β-Al2TiO5 (Cmcm) / HSE06+BSE / exciton binding energy (lowest direct state) 1.135 eV / lowest optically allowed excitonic transition energy 3.918 eV / refractive index at λ = 589 nm from the Bethe–Salpeter equation 2.066; vs measured: refractive index = 2.025 (at 589 nm, least principal value)